PBEsol + Landauer transport run on Si at the Σ5 symmetric tilt GB in bcc W with boundary plane (310) and tilt axis [001], interstitial, 3.15 solute atoms/nm² (remark: the same calculation in r2SCAN missed its lab check on pure metals' clean boundaries; the solute changed the boundary's structure; the functionals differ widely on the added resistance; may not be converged) finished: RA_doped − RA_clean = -0.070 fΩ m², areal resistance = 0.954 fΩ m², mean probability of electron backscattering at the interface = 47.6 %, area-normalised Landauer conductance, G/A = 0.4990 ×10¹⁵ S/m²
r2SCAN + Landauer transport run on Sn at a (11-24)[1-100] STGB in hcp Ru, substituted for Ru, areal solute concentration 1.55 atoms/nm² (remark: this method missed its lab check on pure metals' clean boundaries; may not be converged) finished: RA_doped − RA_clean = -0.049 fΩ m², areal resistance = 0.694 fΩ m², mean probability of electron backscattering at the interface = 55.1 %, area-normalised Landauer conductance, G/A = 0.7933 ×10¹⁵ S/m²